Computed values

orthorhombic As2GaIn2P (Imm2, No. 44) by HSE03 -> calculated largest energy gap near the Fermi level 0.745 eV, calculated HOMO-LUMO gap 0.745 eV
orthorhombic NbSi4Ti (F222, No. 22) by vdW-DF-C09 -> DOS within ~0.4 eV of E_F 0.274 states/eV per atom
monoclinic Sb4Se3Te3 (C2/m, No. 12) by HSE03 -> calculated bandgap energy 0.41 eV [experiment: Sb2Se1.5Te1.5 (alloy): optical gap = 0.09 eV (optical properties)]
orthorhombic Ni3RuSi8 (Cmmm, No. 65), neutral Si vacancy defect (next to 2 Ni, 2 Ru and 6 Si), 24-atom supercell, referenced to the pure elements by PBE -> energy of formation 1.14 eV